Calculations on an As atom occupying a Si lattice site in beta-silicon nitride (charge -3, As relaxed off the site, like an interstitial beside a vacancy) with hybrid DFT (HSE06) yield a distance from As to N (the 3rd nearest N among the neighbors of As and of its starting site) of 2.87 Å, a stretching force constant between As and N (the 3rd nearest N among the neighbors of As and of its starting site) of 2.0 eV/Å², a distance from As to N (the 4th nearest N among the neighbors of As and of its starting site) of 3.71 Å and a stretching force constant between As and N (the 4th nearest N among the neighbors of As and of its starting site) of -0.4 eV/Å².